Calculations on a missing As atom with added F near the Al$_2$O$_3$-on-As-terminated-In$_{0.5}$Ga$_{0.5}$As(001) interface (1.1 Å deep in In$_{0.5}$Ga$_{0.5}$As, interface 1, top As-terminated In$_{0.5}$Ga$_{0.5}$As(001)/Al$_2$O$_3$ interface) with hybrid DFT (HSE06) (remark: one site in one model; shallow levels aren't counted) yield a stable charge state at the VBM of In$_{0.5}$Ga$_{0.5}$As of 2 e and a stable charge state for the Fermi level at the In$_{0.5}$Ga$_{0.5}$As conduction band minimum of 0.00 e.
With HISS, we obtain for Ga_As near the interface of pseudomorphic In$_{0.5}$Ga$_{0.5}$As on InP(001) (9.6 Å deep in In$_{0.5}$Ga$_{0.5}$As from interface 2, site coordinated by 2 Ga and 2 In) (remark: one site in one model; shallow levels aren't counted) a stable charge state at the VBM of In$_{0.5}$Ga$_{0.5}$As of 0.00 e and a stable charge state for the Fermi level at the In$_{0.5}$Ga$_{0.5}$As conduction band minimum of -1 e.